DFT (r2SCAN) gives monoclinic Rh1 Y8 Zn2 in C2/m a volume magnetization μ_0M of 0.013 T and a spin polarization ratio at the Fermi level of 0.0 %.